DFT results

Within PET-OMat-S (machine-learned potential), the point defect As<sub>Ge</sub> (site 1 of 3) in La<sub>2</sub>Pt<sub>3</sub>HfGe<sub>4</sub> (space group C222) (1 in 12) is found to have a substitutional energy of 0.11 eV.
Within MS-B86bl, the (100) surface of InGa4P4Sb (space group Imm2) (7.9 Å film) (remark: doubtful: it includes the strain energy of another functional's geometry) is found to have a surface energy σ of 0.52 J/m^2.
Li<sub>6</sub>Be<sub>3</sub>SiGe<sub>2</sub> (space group Imm2) was studied in SevenNet-l3i5 (machine-learned potential), where its volume equals 12.4 Å^3/atom.
A (111) thin film of Hf<sub>2</sub>Co<sub>6</sub>B (about 9 Å thick (on the ordered crystal's own axes), with Ir for the outermost Co) was studied in vdW-DF-cx, where its density of states within about 0.2 eV of the Fermi energy equals 0.888 states/eV per atom, its spin polarization P close to the Fermi level equals 11.05 % and its largest local magnetic moment (spin contribution) equals 0.186 μ_B.
The point defect Mo<sub>Bi</sub> in GeBi<sub>2</sub>Te<sub>4</sub> (space group R-3m) (1 in 8) was studied in evGW@r²SCAN, where its calculated widest DOS gap near the Fermi level E<sub>F</sub> equals 0.611 eV and its calculated HOMO-LUMO energy gap ΔE<sub>HL</sub> equals 0.611 eV. Experimentally, undoped GeBi2Te4 (R-3m) has a band gap of 0.18 eV.
MnFe<sub>3</sub>PtNi<sub>3</sub> (space group Imm2) was studied in PBEsol, where its ΔH<sub>f</sub> equals -0.06 eV per atom.
Within LDA, the (110) surface of TiNi4 (space group I4/m) (11.9 Å film) (remark: doubtful: it includes the strain energy of another functional's geometry) is found to have a surface energy σ of 2.88 J/m^2.
Within r²SCAN+D3(BJ)-ATM, the point defect Au<sub>Hg</sub> in HgRhF<sub>6</sub> (space group R-3) (1 in 4) is found to have a net magnetic moment of the simulation cell (spin only) of 5 μ_B and a largest local magnetic moment (spin contribution) of 0.868 μ_B.
AgAuS<sub>2</sub>(010) surface (space group C2/m) (3.6 Å film) was studied in r2SCAN, where its work function equals 5.97 eV.
Within optPBE-vdW, the point defect Sb<sub>W</sub> in WMo<sub>2</sub>Se<sub>2</sub>Te<sub>4</sub> (space group P-6m2) (1 in 4) is found to have a substitutional energy of 2.69 eV.
Within HSE06, the (110) surface of Cu2Ge3O8 (space group C2/m) (9.7 Å film) (remark: not the ground state; doubtful: two programs disagree under PBEsol) is found to have a calculated E<sub>gap</sub> of 3.20 eV.
La2Pt2Pd4B (space group I4/mmm) was studied in r2SCAN, where its a-axis lattice constant equals 6.069 angstrom and its unit cell dimension c equals 8.571 angstrom.